DFT results

compound  symmetry  method  remark  top zone-centre optical mode [cm-1]
Ti2MoWFe8  P3m1  PET-OMat-S (machine-learned potential)  without LO-TO splitting  373